TaTe4 (P4/mcc, no. 124) by r2SCAN meta-GGA => lowest zone-center optical phonon frequency (negative if imaginary) 47.42 cm⁻¹
TiRhPtAl (I-4m2) by r²SCAN-L => average Fermi velocity 2.883 10⁵ m/s
Mg2CdZnO4 (R-3m, no. 166), +3% uniaxial strain along [0001], other dimensions held by v2-sregTM => calculated minimum direct energy gap 1.773 eV
KGeAs (R3m, no. 160) by PET-OMat-S (machine-learned potential) => Hill shear modulus 18.80 GPa, Hill-averaged Young's modulus 46.33 GPa, stiffness matrix element C11 60.63 GPa, stiffness matrix element C12 15.75 GPa, stiffness matrix element C13 13.41 GPa, stiffness matrix element C33 53.84 GPa
WSeTe (C2/m), -1% biaxial strain in the (100) plane by rVV10 => average volume per atom 24 A^3/atom
BiSF (P3m1) by r²SCAN+D3(BJ) => formation energy -1.4 eV/atom
Ba4AsBr2Cl3 (Imm2, no. 44) by optB86b-vdW => m_e* 0.50 m_e
Fe5Ge (Cmmm) by TM (remark: doubtful: it includes the strain energy of another functional's geometry) => formation energy -0.1 eV/atom
Hf2TiS4Se2 (P3m1, no. 156) by PBEsol+DMFT => largest paramagnetic-state d-shell local moment at long times 0.044 μB, largest instantaneous d-shell moment m_inst 1.437 μB
MoTaC2 (P6_3/mmc, no. 194) by r2SCAN meta-GGA => formation energy -0.3 eV/atom
ZrW2B2 (I4/mmm) by SevenNet-0 (machine-learned potential) => formation energy -0.4 eV/atom
Co2ZrGe2 (I4/mmm, no. 139) by r2SCAN meta-GGA => average volume per atom 14 A^3/atom
Ta5Au (C2/m, no. 12) by r²SCAN+rVV10 => average volume per atom 18 A^3/atom
ordered PbSi0.5Ge1.5 (P3m1, no. 156) by r²SCAN+rVV10 => D(E) averaged from about 0.2 eV below to about 0.2 eV above E_F 0.119 states/eV per atom
cubic CsK2Sb by r2SCAN meta-GGA => lowest zone-center optical phonon frequency (negative if imaginary) 52.58 cm⁻¹, lattice thermal conductivity at 300 K, averaged over x, y and z 0.466 W/(m K), average lattice thermal conductivity of the isotopically pure crystal at 300 K 0.467 W/(m K)
VNb3C2N2 (P4/mmm, no. 123) by HSE06 hybrid DFT => formation energy -0.8 eV/atom